methylated amorphous SiO2 (a model of SiOCH), with 2.8 Si-CH3 and 1.4 OH per nm², reaction O-[C3H9Si]* + Ru(acac)2(CO)2 → O-Ru(acac)(CO)2* + [C3H9Si]acac (Ru(acac)2(CO)2 = bis(acetylacetonato)dicarbonylruthenium) at a full inhibitor layer of (dimethylamino)trimethylsilane (bound by SiMe3(NMe2) + H* → SiC3H9* + C2H7N; 0.7 per nm²), 1.45 nm² cell by optB88-vdW//r2SCAN+rVV10 (remark: not checked against measurements; one patch of a glass that a learned potential made; the slab may have a lower form) -> transition-state energy referenced to the reactants at infinite separation 2.15 eV, activation energy Ea referenced to the adsorbed state 3.46 eV, reaction energy from the separated reactants to the adsorbed products 1.52 eV, net reaction energy with reactants and products at infinite separation 1.76 eV
clean (0001) facet of Ru, reaction HfCl4 → HfCl3* + Cl* at a full inhibitor layer of thiophene (bound by thiophene → C4H4S*; 2.5 per nm²), less one molecule per cell,, 1.57 nm² periodic slab model by optB88-vdW//r2SCAN+rVV10 (remark: not checked against measurements; an unconfirmed saddle) -> transition-state energy referenced to the reactants at infinite separation -1.87 eV, shift of the transition-state energy by the inhibitor, inhibited less uninhibited surface, each at its best site 0.37 eV
a-Si3N4 with an areal density of 4.3 per nm² for NH2 and 4.3 per nm² for NH, reaction N-H* + Ru(cymene)(chd) → N-Ru(cymene)(chd·H)* (Ru(cymene)(chd) = (1,3-cyclohexadiene)(p-cymene)ruthenium) at a full inhibitor layer of acetic acid (bound by AcOH + NH2* → C2H3O2* + NH3; 4.3 per nm²), 1.16 nm² periodic slab model by rev-vdW-DF2//r2SCAN+rVV10 (remark: not checked against measurements; a spectator ligand has slipped on or left its metal; its edge-sharing tetrahedra may be unusually reactive; one patch of a glass that a learned potential made; the slab has a lower form) -> transition-state energy referenced to the reactants at infinite separation 2.20 eV, activation energy Ea referenced to the adsorbed state 3.05 eV, shift of the transition-state energy by the inhibitor, inhibited less uninhibited surface, each at its best site 1.51 eV, reaction energy from the separated reactants to the adsorbed products 1.30 eV
clean (110) facet of W, reaction Mo(C6H6)2 → Mo(C6H6)* + C6H6* at a full inhibitor layer of acetylacetone (enol) (bound by Hacac → C5H7O2* + ½ H2; 2.7 per nm²), 1.48 nm² periodic slab model by rev-vdW-DF2//r2SCAN+rVV10 (remark: not checked against measurements; a structure isn't fully relaxed; from a constrained structure, not a true saddle; the inhibitors move aside, over an unknown barrier) -> transition-state energy referenced to the reactants at infinite separation 5.54 eV, activation energy Ea referenced to the adsorbed state 6.10 eV, shift of the transition-state energy by the inhibitor, inhibited less uninhibited surface, each at its best site 8.66 eV
a-Al2O3 with an OH site density of 7.2 sites/nm², reaction O-H* + MoO2Cl2 → O-MoO2Cl* + HCl at a full inhibitor layer of 1,2-ethanedithiol (bound by ethanedithiol + OH* → C2H5S2* + H2O; 2.7 per nm²), 1.11 nm² periodic slab model by rev-vdW-DF2//r2SCAN+rVV10 (remark: not checked against measurements; one patch of a glass that a learned potential made; the slab has a lower form) -> transition-state energy referenced to the reactants at infinite separation 0.59 eV, activation energy Ea referenced to the adsorbed state 1.49 eV, reaction energy from the separated reactants to the adsorbed products 0.33 eV, net reaction energy with reactants and products at infinite separation 0.33 eV